First-principles data

dissociation of adsorbed CHCHCCHCH into adsorbed CHCHCCHC and H on Ir(100)
functional: rev-vdW-DF2
C-H distance in the transition state (breaking bond): 1.46 Å
magnitude of the transition state's imaginary frequency (rigid slab): 837 cm-1
net Bader charge on the adsorbate in the transition state: -0.62 e
zero-point correction to the forward barrier: -0.15 eV